First-principles data

DFT-HSE06 gives Pb₃Se₂Sn₂Te₃ (#107) a calculated smallest direct gap of 0.462 eV.
PET-MAD-S 1.6 (machine-learned potential) gives Ge₃N₈Si₃ (#6) (+1.6% (010) biaxial strain, out-of-plane dimension fixed) an energy relative to the unstrained cell of 9.375 meV/atom and a mean in-plane stress, positive in tension of 8.017 GPa.
PBE+D3(BJ) predicts that HfS₈Ti₂Zr (#156) (+4.5% isotropic strain within the (0001) plane) has a lattice constant a of 3.661 Å, a lattice constant c of 22.00 Å, a density of 4.043 g/cm³, a mean distance to the nearest neighbour of 2.518 Å, a shortest distance from S to its first shell of neighbours of 2.479 Å and a longest distance from S to its first shell of neighbours of 2.561 Å.
DFT-PBEsol predicts that CoCu₂Ni (#156) (-2.4% isotropic strain within the (0001) plane) has a strain normal to the (0001) plane of 1.528 %.
rigid-ion Morse (force field) gives Li2Si2O5 (Ccc2) (+3% biaxial strain in the (001) plane) an energy relative to the unstrained cell of 11.36 meV/atom and a mean in-plane stress, positive in tension of 4.914 GPa.
DFT-r2SCAN gives B1 strontium sulfide (uniaxial [001] strain of +3%) (remark: doubtful) a mean electron mass of 0.43 electron masses.
PBE+rVV10L predicts that NbO₆RuSr₂ (#123) has a net moment of 0.12 μB per atom.
DFT-PBE predicts that CdGe₂MgO₆ (#146) has a density of 5.751 g/cm³, a mean distance to the nearest neighbour of 1.955 Å, a lattice constant a of 5.113 Å, a lattice constant c of 14.46 Å and a mean distance from the Ge site to its 6 nearest neighbours of 1.941 Å.
DFT-HSE06 predicts that 2H-copper aluminum oxide has a calculated smallest direct gap of 3.947 eV.
r²SCAN+rVV10 gives Mo3WSe8 (Imm2) a calculated band gap of 1.01 eV.
DFT-r2SCAN predicts that CrMgO₅V (#15) has a net moment of 0.38 μB per atom.
DFT-HSE06 gives Al₂BiO₆Ru (#146) a largest spin moment on one atom of 0.598 μB.